compound & symmetry & functional & result \\
\hline
Bi4O11V2 & C2 & DFT-r2SCAN & effective hole mass along a direction 2° from the a axis 3.5 m₀; hole mass 2° off the ab-plane normal 4.7 m₀; m_h* (∥ b) 8.1 m₀ \\
C7H10I2N2OSe & P-1 & r2SCAN+rVV10 & hole effective mass at 7° from [1−10] 2.8 m₀; hole effective mass at 17° from [110] 11 m₀; hole mass 8° off the ab-plane normal 35 m₀ \\
C26H36N2O6P2 & P-1 & r2SCAN+rVV10 & effective hole mass along a direction 9° from the a axis 20 m₀ \\
Fe2Nb2O7 & C2/m & r2SCAN+U & m_h* (∥ b) 5.6 m₀ \\
F5FeZn & P-1 & r2SCAN+U & hole effective mass at 17° from [1−11] 1.1 m₀; hole effective mass m_h* at 22° from the b* axis 4.1 m₀; hole effective mass at 13° from [10−1] 22 m₀ \\
ordered Hf0.25Zr0.75O2 & I-42m & DFT-r2SCAN & m_h* (ab plane) 3.5 m₀; m*_h,∥c 0.99 m₀ \\
N2RaTh & P63/mmc & DFT-r2SCAN & m_h* (ab plane) 0.85 m₀; m*_h,∥c 0.75 m₀ \\
Ba2EuO6Pa & P21/c & DFT-r2SCAN & effective hole mass along a direction 10° from the a axis 2.9 m₀; m_h* (∥ b) 3.4 m₀; hole mass 10° off the ab-plane normal 4.1 m₀ \\
C10H4Cl8N2Zn & P42nm & r2SCAN+rVV10 & m_h* (ab plane) 46 m₀; m*_h,∥c 7.5 m₀ \\
Ca2Rb2S6U & C2/m & r2SCAN+rVV10 & m_h* (∥ b) 1.9 m₀; hole effective mass at 7° from the normal to the bc plane 2.3 m₀; hole band mass in a direction inclined at 7° to [001] 4.8 m₀ \\
Cl8CoMg3 & R-3m & r2SCAN+U+rVV10 & m_h* (ab plane) 2.0 m₀; m*_h,∥c 2.6 m₀ \\
Al4BaO7 & Pmn21 & DFT-r2SCAN & m*_h,∥c 4.4 m₀; m_h* (∥ b) 18 m₀; effective mass of holes in the a direction 18 m₀ \\